First-principles data

crystal  space group  system  experiment  functional  remark  surface energy [J/m2]
HgZn2Mg3O6  C2, monoclinic  (100)-oriented surface, 4.9 Å film  -  GGA-PBE  doubtful: it includes the strain energy of another functional's geometry  1.13
WVCN  R3m, rhombohedral  (11-20)-oriented surface, 6.0 Å film  -  GGA-PBEsol  -  2.37
Sn2Pb2Au  Aea2, orthorhombic  (100)-oriented surface, 10.4 Å film  -  PET-MAD-S 1.6 (machine-learned potential)  -  0.43
1T-PtTe2  -  (10-10)-oriented surface, 10.5 Å film  -  r2SCAN+SOC  doubtful: it includes the strain energy of another functional's geometry  0.50
2H-GaAs  -  (10-10)-oriented surface, 10.3 Å film  GaAs (zinc-blende, F-43m): surface energy 0.86 J/m² ((110) face)  CHGNet 0.3.0 (machine-learned potential)  -  0.21
gamma-CuBr  F-43m  (110) surface, 3.9 Å film  -  revPBE+U  doubtful: it includes the strain energy of another functional's geometry  -0.05
15R-ZnS  R3m, rhombohedral  (11-20)-oriented surface, 3.8 Å film  -  DFT-LDA  doubtful: it includes the strain energy of another functional's geometry  0.53
Cd3Zn2S3Se2  R3m  (11-20) surface, 6.1 Å film  -  DFT-LDA  doubtful: it includes the strain energy of another functional's geometry  0.61
ZrTiO4  Pc  (010) surface, 14.9 Å film  -  GGA-PBEsol  -  1.15
Pt2Mo-type Ni2V  -  (100)-oriented surface, 6.3 Å film  -  PET-OMAD-S (machine-learned potential)  -  2.92
HgCdSTe  P3m1, trigonal  (11-20)-oriented surface, 6.5 Å film  -  PW91  doubtful: it includes the strain energy of another functional's geometry  0.13
wurtzite InAs  P63mc  (11-20) surface, 8.7 Å film  InAs (F-43m): surface energy 0.43 J/m² (single crystal, (110) face, indentation)  rev-vdW-DF2  doubtful: it includes the strain energy of another functional's geometry  0.52
Pb5SSe2Te2  R3m, rhombohedral  (11-20)-oriented surface, 8.8 Å film  -  r2SCAN meta-GGA  -  0.28
AlIr2Si2  P-3m1, trigonal  (10-10)-oriented surface, 7.1 Å film  -  GGA-PBEsol  -  2.04
Ta2O5  Cmmm, orthorhombic  (010)-oriented surface, 19.7 Å film  -  r2SCAN meta-GGA  -  0.79
Pd2Ir  Cmmm, orthorhombic  (010)-oriented surface, 11.6 Å film  -  PET-OMat-S (machine-learned potential)  -  2.31